First-principles data

compound; case; functional; remark; result
silicon at the coincidence-lattice interface of iridium (111) with the titanium-terminated (111) face of TiN; substituting on the most compressed Ir site, one solute atom per 1.02 nm², matched at 16:13 surface cells, rotated by 13.9°, TiN strained by 0.8% and 0.8%; DFT-r2SCAN; "not checked against measurements; an idealized interface, with no sites tried inside the TiN"; segregation energy ΔE_seg from a bulk Ir substitutional site (negative if bound) -0.04 eV
F at the Σ9 (114)[1-10] symmetric tilt grain boundary in fcc Ir; substituting on the most open Ir site, one solute atom per 1.25 nm²; DFT-r2SCAN; this method missed its lab check; segregation energy ΔE_seg from a bulk Ir substitutional site (negative if bound) -1.67 eV
thorium at the coincidence-lattice interface of iridium (111) with the oxygen-terminated (0001) face of α-quartz SiO₂; substituting for Ir 0.4 Å from the interface plane, towards the SiO2, one solute atom per 0.83 nm², matched at 13:4 surface cells, rotated by 13.9°, SiO2 strained by -0.4% and -0.4%; DFT-r2SCAN; "not checked against measurements; an idealized interface, with no sites tried inside the SiO2; the partner has distorted; the solute relaxes over 1 Å off that site"; segregation energy ΔE_seg from a bulk Ir substitutional site (negative if bound) -7.65 eV
Ti at the Ir(111)/β-Si₃N₄(0001) coincidence interface; one solute atom per 1.60 nm², matched at 25:3 surface cells, rotated by 30°, Si3N4 strained by 3.2% and 3.2%; RPBE; "not checked against measurements; an idealized interface, with no sites tried inside the Si3N4"; lowest segregation energy, referenced to a substitutional site in bulk Ir (negative values favour segregation) -0.65 eV
Th at the Ir(111)/TaN(0001) coincidence interface with N-terminated WC-type TaN; one solute atom per 1.02 nm², matched at 16:13 surface cells, rotated by 13.9°, TaN strained by 2.7% and 2.7%; DFT-r2SCAN; "not checked against measurements; an idealized interface, with no sites tried inside the TaN"; lowest segregation energy, referenced to a substitutional site in bulk Ir (negative values favour segregation) -5.22 eV
thorium at the coincidence interface of iridium (111) with silicon-terminated 3C-SiC(111); substituting on the most compressed Ir site, one solute atom per 0.77 nm², matched at 4:3 surface cells, rotated by 30°, SiC strained by 1.9% and 1.9%; DFT-r2SCAN; "not checked against measurements; an idealized interface, with no sites tried inside the SiC"; segregation energy ΔE_seg from a bulk Ir substitutional site (negative if bound) -0.63 eV
Th at the coherent interface of Ir(111) with Ru(0001); substituting for Ir 3.3 Å from the interface plane, one solute atom per 0.77 nm², matched at 1:1 surface cells, rotated by 0°, Ru strained by 0.5% and 0.5%; DFT-r2SCAN; "not checked against measurements; an idealized interface, with no sites tried inside the Ru"; segregation energy ΔE_seg from a bulk Ir substitutional site (negative if bound) 0.00 eV